Calculated properties

## Rb2KBP2 in C2/c, #15
r2SCAN+rVV10 shifted to the HSE06 gap results
refractive index at 589 nm (at 51° from c): 2.02
refractive index at 589 nm (along b): 2.03
refractive index at 589 nm (at 30° from a): 2.95